NbRhCu₄ [F4̄3m, No. 216], iron replacing rhodium (FeRh), 1 out of 4 | DFT-PBEsol | density of states within about 0.4 eV of the Fermi energy: 0.516 states/eV per atom | spin polarization near the Fermi level: -16.84 % | total spin moment ms of the cell: 0.720 μ_B | largest local magnetic moment (spin contribution): 1.859 μ_B
MgSc₂Pd₃ [P4/mmm, No. 123], neutral scandium vacancy (VSc), 24 atoms per supercell | DFT-HSE06 | density of states within about 0.4 eV of the Fermi energy: 0.457 states/eV per atom
Ta₁₂AgIr₁₄ [Fmm2, No. 42] | DFT-r2SCAN | density of states within about 0.4 eV of the Fermi energy: 0.649 states/eV per atom
VCr2Mn3 [P4/mmm], Mo substituting for Cr, 1 in 8 | DFT-PBEsol | density of states within about 0.4 eV of the Fermi energy: 1.299 states/eV per atom
Hf₅Co₂Sb [Fmmm, No. 69], zirconium replacing hafnium (ZrHf) (3-fold site), 1 out of 20 | DFT-r2SCAN | density of states within about 0.4 eV of the Fermi energy: 0.919 states/eV per atom
V3W4C2N5 [P3m1] | r²SCAN+SOC | density of states within about 0.4 eV of the Fermi energy: 0.292 states/eV per atom
LuCu₆O₈ [I4/mmm, No. 139], selenium replacing oxygen (SeO), 1 out of 16 | BEEF-vdW | density of states within about 0.4 eV of the Fermi energy: 0.461 states/eV per atom
NbMo2WIr8Al4 [I4/mmm] | r²SCAN-L | density of states within about 0.4 eV of the Fermi energy: 0.355 states/eV per atom